Simulation summary

Ba2ZrTiN4 in P4mm, +2.4% (001) biaxial strain, out-of-plane dimension fixed
functional: LDA
computed electronic band gap: 0.70 eV

ZrTi2Ga4 in I4/mmm
functional: HSE
computed electronic band gap: 0.00 eV